{"formula": "monoclinic intermetallic Ta2Nb9", "sg": "C2/m", "xc": "r²SCAN+rVV10", "density of electronic states g(E) within roughly 0.4 eV on either side of the Fermi level [states/eV per atom]": 1.352}
{"formula": "Pt2Si", "sg": "P31m", "case": "Pb substituting for Si (site 1 of 2), 1 in 9", "xc": "HSE06", "density of electronic states g(E) within roughly 0.4 eV on either side of the Fermi level [states/eV per atom]": 0.140}
{"formula": "trigonal intermetallic Au3In4Bi3", "sg": "P3m1", "case": "Cu-on-Au substitution (Cu_Au) (next to 3 Au and 4 In), 1 of 9 replaced", "xc": "r²SCAN", "density of electronic states g(E) within roughly 0.4 eV on either side of the Fermi level [states/eV per atom]": 0.399}
{"formula": "La3Pd4Ge4", "sg": "C2/m", "xc": "r²SCAN+SOC", "density of electronic states g(E) within roughly 0.4 eV on either side of the Fermi level [states/eV per atom]": 0.614}
{"formula": "orthorhombic scandium palladium oxide Sc3PdO", "sg": "Cmcm", "xc": "r²SCAN", "density of electronic states g(E) within roughly 0.4 eV on either side of the Fermi level [states/eV per atom]": 0.750}
{"formula": "CoPt3", "sg": "Pm-3m", "case": "Sn substituting for Pt, 1 in 24", "xc": "PBEsol", "density of electronic states g(E) within roughly 0.4 eV on either side of the Fermi level [states/eV per atom]": 1.280, "near-E_F spin polarization [%]": -46.67, "largest local magnetic moment (spin contribution) [μB]": 1.926}
{"formula": "tetragonal intermetallic RhPt2Zn4", "sg": "I4/mmm", "case": "neutral N in an interstitial position (N_i), 28 atoms per supercell", "xc": "r²SCAN", "density of electronic states g(E) within roughly 0.4 eV on either side of the Fermi level [states/eV per atom]": 0.288}
{"formula": "rhombohedral As3 S1 Te4 Y8", "sg": "R-3m", "xc": "PBEsol", "density of electronic states g(E) within roughly 0.4 eV on either side of the Fermi level [states/eV per atom]": 0.368}
{"formula": "Ag4Al3", "sg": "R3", "xc": "LDA", "density of electronic states g(E) within roughly 0.4 eV on either side of the Fermi level [states/eV per atom]": 0.310}
{"formula": "cubic manganese carbide Mn23C6", "sg": "Fm-3m", "xc": "r²SCAN", "remark": "doubtful", "density of electronic states g(E) within roughly 0.4 eV on either side of the Fermi level [states/eV per atom]": 0.700, "near-E_F spin polarization [%]": 6.16, "largest local magnetic moment (spin contribution) [μB]": 3.490}
{"formula": "platinum vanadium telluride PtV2Te6", "case": "Sb-on-Te substitution (Sb_Te) (next to 1 Pt and 2 V) in a sheet, 1 of 18 replaced", "xc": "TM", "density of electronic states g(E) within roughly 0.4 eV on either side of the Fermi level [states/eV per atom]": 0.508, "near-E_F spin polarization [%]": 37.04, "largest local magnetic moment (spin contribution) [μB]": 1.671}
{"formula": "orthorhombic intermetallic Sr2PdZn3Ga4", "sg": "C222", "case": "Sn-on-Zn substitution (Sn_Zn) (5-fold site), 1 of 9 replaced", "xc": "PBEsol", "density of electronic states g(E) within roughly 0.4 eV on either side of the Fermi level [states/eV per atom]": 0.437}